First-principles data

We ran LAK on substitutional Na on the Ir site (Na_{Ir}) in rutile-type iridium oxide (substituted fraction x = 1/8) (remark: doubtful: it includes the strain energy of another functional's geometry) and found that its substitution energy is 0.26 eV. When W2SiC (space group Pmm2, #25) is calculated with DFT (LDA), the calculated band gap is 0.00 eV. We ran PET-OMat-S (machine-learned potential) on Mo substituting for Sc (14-fold site) in Sc5Ge3 (space group Fmmm) (1 in 20) and found that its substitution energy is 1.07 eV. When substitutional Sn on the Ga site (Sn_{Ga}) (next to 8 Ga and 4 La) in LaScGa6 (space group P4/mmm, #123) (substituted fraction x = 1/24) is calculated with r2SCAN+SOC, the density of states within about 0.4 eV of the Fermi level is 0.406 states/eV per atom. We ran SG4 on Ba3TaNbTiO9 (space group P3m1) and found that its volume is 13.2 Å³/atom. When a (001)-oriented surface of Y5InSe4 (space group I4/m, #87) (8.7-Å-thick slab) is calculated with DFT-r2SCAN, the mean distance to the nearest neighbour is 2.854 Å, the distance between the film's outermost nuclei is 6.455 Å and the shortest distance between two atoms is 2.769 Å. When YAgS2 (space group P-42_1m, #113) is calculated with DFT-PBEsol, the hole mass (harmonic mean over directions) is 0.627 m_e, the shear modulus (Hill average) is 32.89 GPa, the Young's modulus (Hill average) is 85.44 GPa, the elastic constant C11 is 112.6 GPa, the elastic constant C12 is 58.12 GPa and the elastic constant C13 is 51.19 GPa. When a (001)-oriented surface of YAl (space group Cmcm, #63) (11.0-Å-thick slab) is calculated with DFT (LDA), the density of states within about 0.2 eV of the Fermi level is 0.882 states/eV per atom. We ran DFT-HSE06 on a (001)-oriented surface of Pb2RuBiO6 (space group P2_1/c, #14) (12.5-Å-thick slab) (remark: not the ground state) and found that its surface energy is 0.42 J/m2. When a (110)-oriented surface of rock-salt americium phosphide (8.0-Å-thick slab) is calculated with DFT-PBEsol, the mean distance to the nearest neighbour is 2.730 Å, the distance between the film's outermost nuclei is 5.865 Å and the shortest distance between two atoms is 2.718 Å. When KLiHgF6 (space group P312) is calculated with PET-MAD-S 1.6 (machine-learned potential), the volume is 16.1 Å³/atom. When substitutional Fe on the Mn site (Fe_{Mn}) in WMn4Al (space group F-43m, #216) (substituted fraction x = 1/16) is calculated with PBEsol+DMFT, the largest lasting moment of a d shell in the paramagnet is 0.615 μB and the largest instantaneous moment of a d shell is 2.049 μB. We ran DFT-r2SCAN on the (110) surface of Ru2Rh2NiAl5 (space group P4mm) (4.2 Å film) and found that its work function is 4.79 eV. We ran HISS on Ni3O8 (space group R-3, #148) (remark: not the ground state) and found that its largest spin moment on one atom is 1.571 μB. When a neutral Ir-site vacancy (V_{Ir}) (site 1 of 2) in Mo12Ir2PtAl (space group Pmm2, #25) (32-atom supercell, referenced to the pure elements) is calculated with DFT-HSE06 (remark: doubtful: it includes the strain energy of another functional's geometry), the formation energy is 3.57 eV. We ran HSE12s on a (11-20)-oriented surface of RbKAg2Te2 (space group P-3m1, #164) (11.8-Å-thick slab) (remark: doubtful: it includes the strain energy of another functional's geometry) and found that its surface energy is 0.32 J/m2. When Nb4AsP3 (space group Cm) is calculated with HISS, the density of states within about 0.4 eV of the Fermi level is 0.130 states/eV per atom. We ran DFT (LDA) on substitutional As on the Se site (As_{Se}) (next to 4 Zn) in CdZn7S6Se2 (space group P1, #1) (substituted fraction x = 1/4) (remark: doubtful: it includes the strain energy of another functional's geometry) and found that its substitution energy is 2.00 eV. We ran DFT-HSE06 on a (010)-oriented surface of InAl4As2Sb3 (space group Cm, #8) (8.5-Å-thick slab) and found that its mean distance to the nearest neighbour is 2.545 Å, its distance between the film's outermost nuclei is 7.404 Å and its shortest distance between two atoms is 2.424 Å. When a neutral In-on-Ga antisite (site 1 of 5) in a sheet of InGa5TeSe5 (36-atom cell) is calculated with DFT (LDA), the ionization potential is 5.63 eV. When a (001)-oriented surface of α-cesium perrhenate (space group I4_1/amd, #141) (11.0-Å-thick slab) is calculated with DFT-PBEsol, the surface energy is 0.12 J/m2. When a (110)-oriented surface of pyrite-type palladium pernitride (3.4-Å-thick slab) is calculated with DFT-PBEsol (remark: doubtful: a label or description may not fit the structure that was computed), the work function is 4.65 eV. We ran DD-RSH-CAM on Sr4SnO6 (space group R-3c, #167) and found that its calculated widest gap near the Fermi level is 6.214 eV and its calculated gap between filled and empty levels is 6.214 eV. When a (010)-oriented surface of MgZn3O4 (space group P2_1/m, #11) (7.5-Å-thick slab) is calculated with DFT-HSE06, the electron affinity is 3.83 eV. When substitutional Cr on the Pb site (Cr_{Pb}) (6-fold site) in tetragonal red lead (substituted fraction x = 1/12) is calculated with DFT-PBEsol, the substitution energy is -2.44 eV. We ran MACE-MPA-0 (machine-learned potential) on a neutral Rh-site vacancy (v_{Rh}) in V6RhCo (space group Pm-3, #200) (32-atom supercell, referenced to the pure elements) and found that its formation energy is 3.54 eV. When a neutral O-site vacancy (V_{O}) (site 3 of 3) in Mg2CdSn3O6 (space group Cm, #8) (48-atom supercell, referenced to the pure elements) is calculated with DFT (LDA) (remark: doubtful: it includes the strain energy of another functional's geometry), the formation energy is 4.42 eV. When a (010)-oriented surface of Au3In4Sb2 (space group Immm, #71) (9.4-Å-thick slab) is calculated with HISS, the density of states within about 0.2 eV of the Fermi level is 0.306 states/eV per atom. We ran rMS-RPBEl on a (110)-oriented surface of Sc2AsSb (space group P4/mmm, #123) (14.0-Å-thick slab) and found that its density of states within about 0.2 eV of the Fermi level is 0.099 states/eV per atom. When substitutional Ni on the Ga site (Ni_{Ga}) in SrGaSi (space group P-6m2, #187) (substituted fraction x = 1/8) is calculated with DFT-PBEsol, the density of states within about 0.4 eV of the Fermi level is 0.384 states/eV per atom. When RbCuMnTe2 (space group Imm2, #44) is calculated with DD-RSH-CAM, the calculated widest gap near the Fermi level is 2.951 eV, the calculated gap between filled and empty levels is 2.951 eV and the largest spin moment on one atom is 4.548 μB. When a (001) film of TiNiAl2 (about 12 Å thick (on the ordered crystal's own axes), with Cu for the outermost Al) is calculated with DFT-r2SCAN, the density of states within about 0.2 eV of the Fermi level is 0.528 states/eV per atom.